Simulation summary

CeEuO2Br2 (#99) / r²SCAN+rVV10 / heat of formation: -3.09 eV atom⁻¹
YBi2O4Br (#123) / GW (G₀W₀@r²SCAN) / theoretical energy band gap: 2.73 eV
CsCa(CO3)2 (#15) / r2SCAN / number of 5p electrons per cesium atom in filled states: 6.0 / centre of gravity of the occupied Cs 5p states with respect to the Fermi energy: -6.41 eV / number of 2p electrons per carbon atom in filled states: 1.3 / centre of gravity of the occupied C 2p states with respect to the Fermi energy: -6.04 eV / number of 2p electrons per oxygen atom in filled states: 4.8 / centre of gravity of the occupied O 2p states with respect to the Fermi energy: -3.26 eV
BaSnAsO (#186) / r²SCAN+rVV10 / real dielectric function ε_1(633 nm): 8.8 / optical dielectric constant (imaginary part, 633 nm): 5.8